crystal & symmetry & case & method & remark & result \\
\hline
monoclinic zirconia & - & carbon interstitial defect (Cᵢ), net spin 1 μB at charge +3 and 0 μB at charge +2, in a metastable form at charge +2 & r2SCAN & one charge is never the lowest (negative U); such energies were too low in their lab check & vertical emission energy if radiative (electron capture at charge +3) 0.73 eV; vertical photoionization energy (electron release from charge +2) 4.04 eV \\
cubic yttrium oxide & - & nitrogen at the oxygen position (N_O), net spin 2 μB at charge +3 and 1 μB at charge +2 & DD-r2SCAN & it has rearranged away from the named sites; one charge is never the lowest (negative U); the host also self-traps holes; such values missed their lab check & vertical emission energy if radiative (hole capture at charge +2) 0.49 eV; vertical photoionization energy (hole release from charge +3) 3.27 eV \\
α-alumina & - & nitrogen at the oxygen position (N_O), net spin 1 μB at charge 0 and 0 μB at charge -1 & HISS & such values missed their lab check & vertical emission energy if radiative (electron capture at charge 0) 4.21 eV; vertical photoionization energy (electron release from charge -1) 7.43 eV; vertical emission energy if radiative (hole capture at charge -1) 2.02 eV; vertical photoionization energy (hole release from charge 0) 5.24 eV \\
monoclinic hafnium oxide & P2₁/c & oxygen divacancy (V_O–V_O), on the O site with 3 Hf neighbours at a mean 2.08 Å and the O site with 3 Hf neighbours at a mean 2.08 Å, net spin 1 μB at charge +3 and 0 μB at charge +2 & HISS & the pair isn't bound at some charges; the host also self-traps holes; such values missed their lab check & vertical emission energy if radiative (hole capture at charge +2) 2.95 eV; vertical photoionization energy (hole release from charge +3) 5.02 eV \\
3C-SiC & F-43m & interstitial Si, net spin 1 μB at charge +3 and 2 μB at charge +2 & HISS & the spin is unsure; depends on the cell's size; such values missed their lab check & vertical emission energy if radiative (electron capture at charge +3) 0.40 eV; vertical photoionization energy (electron release from charge +2) 0.68 eV; vertical emission energy if radiative (hole capture at charge +2) 2.08 eV; vertical photoionization energy (hole release from charge +3) 2.35 eV \\
rutile titanium dioxide & - & mercury at the titanium position (Hg_Ti), net spin 1 μB at charge -1 and 0 μB at charge -2 & HISS & one charge is never the lowest (negative U); depends on the cell's size; the host also self-traps holes; such values missed their lab check & vertical emission energy if radiative (hole capture at charge -2) 0.16 eV; vertical photoionization energy (hole release from charge -1) 2.23 eV \\
monoclinic gallium oxide & - & calcium–vacancy complex (Ca_Ga–V_Ga), on the Ga site with 4 O neighbours at a mean 1.84 Å and the Ga site with 6 O neighbours at a mean 2.00 Å, net spin 2 μB at charge 0 and 1 μB at charge -1 & DD-r2SCAN & the same atoms are lower as another defect; such values missed their lab check & vertical emission energy if radiative (electron capture at charge 0) 1.61 eV; vertical photoionization energy (electron release from charge -1) 4.32 eV \\
α-quartz silica & P3₂21 & vacancy–hydrogen complex (V_Si–Hᵢ), net spin 1 μB at charge -2 and 0 μB at charge -3, in a metastable form at charge -2 & HISS & one charge is never the lowest (negative U); an unsure charge correction; such values missed their lab check & vertical emission energy if radiative (electron capture at charge -2) 2.53 eV; vertical photoionization energy (electron release from charge -3) 5.43 eV; vertical emission energy if radiative (hole capture at charge -3) 3.54 eV; vertical photoionization energy (hole release from charge -2) 6.44 eV \\